DFT results

TaSi5C6 in P3m1, -2.4% biaxial strain in the (11-20) plane, other dimensions held by PBEsol -> density of states within about 0.4 eV of the Fermi level 0.180 states/eV per atom, energy relative to the unstrained cell 22.94 meV/atom, mean in-plane stress, positive in tension -14.53 GPa